DFT results

aminated monoclinic HfO2(001), with 3.8 bridging NH2 and 3.8 bridging OH per nm², reaction [C6H5N]H* + HfCl4 → [C6H5N]HfCl3* + HCl at a full inhibitor layer of aniline (bound by aniline + NH2* → C6H6N* + NH3; 3.8 per nm²), less one molecule per cell,, 1.06 nm² cell, gas at 10 Pa / transition-state theory on ωB97M-V//r²SCAN+rVV10 (remark: not checked against measurements; from a constrained structure, not a true saddle; the slab has a lower form; the true top may be higher; with estimated vibrations) / log10 of the net rate per site in s⁻¹, ignoring competing reactions (150 °C) -5.7 / log10 of the net rate per site in s⁻¹, ignoring competing reactions (250 °C) -2.1 / log10 of the net rate per site in s⁻¹, ignoring competing reactions (350 °C) 0.3
clean TiN(100), reaction [C6H5N]H* + NiCp2 → [C6H5N]Ni(C5H5)* + CpH (NiCp2 = bis(cyclopentadienyl)nickel) at a full inhibitor layer of aniline (bound by aniline → C6H6N* + ½ H2; 4.5 per nm²), less one molecule per cell,, 10 Pa gas pressure, 1.78 nm² cell / transition-state theory on r²SCAN+rVV10 (remark: not checked against measurements; a spectator ligand has slipped on or left its metal; with estimated vibrations) / log10 of the net rate per site in s⁻¹, ignoring competing reactions (150 °C) -26.2 / log10 of the net rate per site in s⁻¹, ignoring competing reactions (250 °C) -21.1 / log10 of the net rate per site in s⁻¹, ignoring competing reactions (350 °C) -17.7
a-SiO₂ with a surface OH coverage of 4.1 per nm², reaction [C2H3O2]* + Mo(MeCp)(CO)2(NO) → [C2H3O2]Mo(MeCp)(CO)(NO)* + CO (Mo(MeCp)(CO)2(NO) = dicarbonyl(methylcyclopentadienyl)(nitrosyl)molybdenum) at a full inhibitor layer of acetic acid (bound by AcOH + OH* → C2H3O2* + H2O; 3.4 per nm²), 10 Pa gas pressure, 1.45 nm² cell / transition-state theory on ωB97M-V//r²SCAN+rVV10 (remark: not checked against measurements; from a constrained structure, not a true saddle; one patch of a glass that a learned potential made; the slab has a lower form; with estimated vibrations) / log10 of the net rate per site in s⁻¹, ignoring competing reactions (150 °C) -7.9 / log10 of the net rate per site in s⁻¹, ignoring competing reactions (250 °C) -6.6 / log10 of the net rate per site in s⁻¹, ignoring competing reactions (350 °C) -5.7
clean (0001) facet of Ru, reaction [C4H9Si]H* + Hf(NMe2)4 → [C4H9Si]Hf(NMe2)3* + HNMe2 (Hf(NMe2)4 = tetrakis(dimethylamido)hafnium) at a full inhibitor layer of butylsilane (bound by SiH3(nBu) → SiC4H10* + H2; 6.3 per nm²), 10 Pa gas pressure, 1.57 nm² cell / transition-state theory on rev-vdW-DF2//r²SCAN+rVV10 (remark: not checked against measurements; from a constrained structure, not a true saddle; the final products' energy is unknown; the reference layer relaxed to a lower form; with estimated vibrations) / log10 of the net rate per site in s⁻¹, ignoring competing reactions (150 °C) -136.9 / log10 of the net rate per site in s⁻¹, ignoring competing reactions (250 °C) -112.0 / log10 of the net rate per site in s⁻¹, ignoring competing reactions (350 °C) -95.1
clean (110) facet of W, reaction C11H26NSi* + H2O → C11H27NOSi + H* at a full inhibitor layer of (dimethylamino)dimethyl(octyl)silane (bound by SiMe2(nOct)(NMe2) → SiC11H26N* + CH3*; 1.3 per nm²), 10 Pa gas pressure, 1.48 nm² cell / transition-state theory on r²SCAN+rVV10 (remark: this method missed its lab check on layers' densities and losses; crowded by its periodic images; the adsorbed and transition states count from slightly different forms of the surface; the loss may only thin the layer; the reference surface relaxed to a lower form) / log10 of the net rate per site in s⁻¹, ignoring competing reactions (150 °C) -10.6 / log10 of the net rate per site in s⁻¹, ignoring competing reactions (250 °C) -8.4 / log10 of the net rate per site in s⁻¹, ignoring competing reactions (350 °C) -6.8 / log10 of the net rate per site in s⁻¹, ignoring competing reactions (450 °C) -5.7
bare Cu(111), reaction HfCl4 → HfCl3* + Cl* at a full inhibitor layer of phenylphosphonic acid (bound by PhPO3H2 → PC6H6O3* + ½ H2; 4.7 per nm²), less one molecule per cell,, 1.48 nm² cell, gas at 10 Pa / transition-state theory on rev-vdW-DF2//r²SCAN+rVV10 (remark: not checked against measurements; from a constrained structure, not a true saddle; the inhibitors move aside, over an unknown barrier; the rate leaves out the wait in a deeper state, so may be far too fast; the top may be a constrained point on the way into the layer; with estimated vibrations) / log10 of the net rate per site in s⁻¹, ignoring competing reactions (150 °C) -1.4 / log10 of the net rate per site in s⁻¹, ignoring competing reactions (250 °C) -1.2 / log10 of the net rate per site in s⁻¹, ignoring competing reactions (350 °C) -1.1